DFT results

HSE06-D3(BJ)//r²SCAN+rVV10 predicts that the etch step (*O)3SiF + HF(g) + H2O(g) → (*O)2SiF2 + *OH + H2O(g) (HF breaking the Si-O back bond, with H2O as the proton's relay; biaxially strained by -2%) on α-cristobalite SiO2(101) with 4.9 single silanols per nm² (1.57 nm² cell) has a computed energy gap Eg of the thin slab with its surface states prior to the reaction of 7.83 eV, a vacuum-aligned HOMO level of the starting slab of -9.21 eV, an E_LUMO (slab, before reaction, vs. vacuum) of -1.37 eV, a computed gap between the highest occupied and lowest unoccupied levels of the thin slab, surface states included, after the step and loss of any gaseous product of 7.57 eV, a vacuum-aligned highest occupied level of the product slab, free of gaseous products of -9.04 eV and a lowest unoccupied energy level of the slab relative to vacuum after the reaction step and removal of any gaseous product of -1.46 eV.